Calculated properties

1. MoBr4(a) → MoBr3(a) + Br(a) on the Mo(110) surface with a preadsorbed boron density of 23.2 atoms/nm², 1.12 nm² cell: r2SCAN+rVV10//rev-vdW-DF2 (remark: the same calculation in rev-vdW-DF2 missed its lab check on clean surfaces' barriers; no saddle was found on the path) E_max of the proposed path vs. gas-phase reactant -1.08 eV
2. the aqueous cleavage of the Ge-O bond of GeH(SiH3)2-OH (a cluster model of SiGe) by HF, 3 further explicit waters, etchant at 1 mol/L, an alternative to the lowest path found, direct path with no adduct: LC-ωPBE-D3(BJ)/SMD//B3LYP-D4 (remark: this method missed its lab check) largest free energy barrier at 25 °C measured from the reactants or any preceding minimum 64.9 kJ mol⁻¹
3. N in place of O at the 180° domain wall on (010) in polar orthorhombic (Pca21) HfO2, with the tetragonal pattern kept and the polar layers in register, at -2% biaxial strain across the polar axis, charge -1, defect at (0.25, 0.75, 0.25) of the non-polar parent's cell, 3-fold O site, one defect per 52 Å² of wall, wall moving with oxygen staying in its cation tetrahedron: r2SCAN+rVV10 (remark: not checked against measurements; the wall slides freely from some places; uncorrected for its images' field, which can attract the wall) overall energy barrier for the domain wall to pass the defect, easier direction 0.517 eV, overall migration barrier of the domain wall past the defect in the harder direction 0.518 eV
4. layered hexagonal (held flat) Zn0.67Mg0.33O with La on 8.33% of the cation sites and compensating vacancies on 4.17% of the cation sites, stress-free, one quasi-random Zn26Mg16La4O48 cell: r²SCAN (remark: not checked against measurements) a lattice parameter 3.521 Å, unit-cell dimension along the c axis 4.400 Å
5. hydroxylated α-cristobalite SiO2(101) (single silanols, 4.9 OH/nm²), O atom (in H5O3Si2; bonded to O and Si; accepting an H bond from O) of the adsorbed product of the step O-SiH2(SiH3)* + O3 → O-SiH(SiH3)(OOOH)* (earlier: Si3H8 binds at O-H and loses SiH3 as SiH4), coverage 0.61 per nm²: r2SCAN+rVV10 (remark: the product may have lower forms) O-O bond distance 1.48 Å, d_O-Si 1.68 Å, d(H···A) of the H-bond accepted from O 2.22 Å, vertical offset Δz from the highest non-H atom of the pre-adsorption surface 1.8 Å
6. interstitial H near the interfaces of HfO2 on an interfacial SiO2 layer on Si(110), 3.4 Å into the Si from interface 1, the upper (110) face of Si against SiO2, bonded to 2 Si at charge +1, bonded to 1 Si at charge -1: r²SCAN (remark: one site in one model; shallow levels aren't counted; its depth differs with its charge) preferred charge state for a Fermi level at the Si valence-band edge 1 e, q(E_F = E_C), Si -1 e
7. Pt (No. 225), helium at an interstitial site (He_i), another low site, He next to 6 Pt, 1.97 Å from the nearest ideal Pt site: r²SCAN (remark: run without spin, though r2SCAN would give the crystal moments) partial charge on helium from Bader analysis -0.10 e, QTAIM atomic basin volume of He 3.3 Å3
8. bare Ag(111) surface, ordered monolayer of the thiol C6HF5S (R-SH → RS* + ½ H2, R = pentafluorophenyl), 3.97 molecules per nm², 2 per cell: rev-vdW-DF2 (remark: this kind of calculation missed its lab check; without the metal adatoms that real thiolates bind; such changes were mostly too negative) work function change upon coating 1.04 eV